DFT results

| Compound | Space group | Functional | Result |
|---|---|---|---|
| AuPdRhNb | I-4m2 | DFT-r2SCAN | principal component of the electric field gradient at the gold site -13.7 ×10²¹ V/m²; asymmetry parameter of the electric field gradient at Au 0.00 |
| La3PN | P21/m | r²SCAN+rVV10 | principal component of the electric field gradient at the phosphorus site -1.16 ×10²¹ V/m²; asymmetry parameter of the electric field gradient at P 0.31; principal component of the electric field gradient at the nitrogen site -1.83 ×10²¹ V/m² |
| Ca2Pt3AuGa4 | P-4m2 | DFT-r2SCAN | principal component of the electric field gradient at the gold site 16.7 ×10²¹ V/m²; asymmetry parameter of the electric field gradient at Au 0.00 |
| AuCsO | I4/mmm | r²SCAN+rVV10 | principal component of the electric field gradient at the gold site -45.5 ×10²¹ V/m²; asymmetry parameter of the electric field gradient at Au 0.16 |
| CsPt2B2 | C2/m | DFT-r2SCAN | principal component of the electric field gradient at the platinum site 51.1 ×10²¹ V/m²; asymmetry parameter of the electric field gradient at Pt 0.05 |
| iridium disulfide | P-1 | r²SCAN+rVV10 | principal component of the electric field gradient at the iridium site -23.3 ×10²¹ V/m²; asymmetry parameter of the electric field gradient at Ir 0.29; Ir quadrupolar coupling constant C_Q (absolute value) 460 MHz; highest-frequency Ir NQR line 233 MHz |
| AuLiO2 | I4122 | DFT-r2SCAN | principal component of the electric field gradient at the gold site 25.5 ×10²¹ V/m²; asymmetry parameter of the electric field gradient at Au 0.40 |
| Cd2HgMgS4 | I-42m | r²SCAN+rVV10 | principal component of the electric field gradient at the mercury site 2.96 ×10²¹ V/m²; asymmetry parameter of the electric field gradient at Hg 0.00 |
| CsKAu2Te2 | P-3m1 | r²SCAN+rVV10 | principal component of the electric field gradient at the gold site 40.0 ×10²¹ V/m²; asymmetry parameter of the electric field gradient at Au 0.00; Au quadrupolar coupling constant C_Q (absolute value) 529 MHz; highest-frequency Au NQR line 264 MHz |
| Ba5Zn2In | I4/mcm | DFT-r2SCAN | principal component of the electric field gradient at the zinc site 1.70 ×10²¹ V/m²; asymmetry parameter of the electric field gradient at Zn 0.32; Zn quadrupolar coupling constant C_Q (absolute value) 5.02 MHz; highest-frequency Zn NQR line 1.48 MHz; principal component of the electric field gradient at the indium site -2.95 ×10²¹ V/m²; asymmetry parameter of the electric field gradient at In 0.19 |
| IrNiTe6 | R-3 | DFT-r2SCAN | principal component of the electric field gradient at the iridium site -2.21 ×10²¹ V/m²; asymmetry parameter of the electric field gradient at Ir 0.00 |
| IrRuCoV | Pmmm | DFT-r2SCAN | principal component of the electric field gradient at the cobalt site 2.50 ×10²¹ V/m² |
| AcSbS | P4/nmm | r²SCAN+rVV10 | principal component of the electric field gradient at the actinium site -0.70 ×10²¹ V/m²; asymmetry parameter of the electric field gradient at Ac 0.00 |
| PtNiNbTa | P4mm | DFT-r2SCAN | principal component of the electric field gradient at the platinum site -17.7 ×10²¹ V/m²; asymmetry parameter of the electric field gradient at Pt 0.00 |
| BaSrPtGe | R3m | r²SCAN+rVV10 | principal component of the electric field gradient at the platinum site 32.1 ×10²¹ V/m²; asymmetry parameter of the electric field gradient at Pt 0.00 |
| Ir2CoTi | P4/mmm | DFT-r2SCAN | principal component of the electric field gradient at the iridium site 14.8 ×10²¹ V/m²; asymmetry parameter of the electric field gradient at Ir 0.57; Ir quadrupolar coupling constant C_Q (absolute value) 291 MHz; highest-frequency Ir NQR line 153 MHz |